DFT results

Compound & Symmetry & Theory & Remark & Net moment [μB per atom] \\
\hline
NiAuCu₂ & R3m & DFT (PBEsol) & doubtful & 0.08 \\
antiperovskite Mn₃PtN & Pm3̄m & r2SCAN+rVV10 & not the ground state & 2.20 \\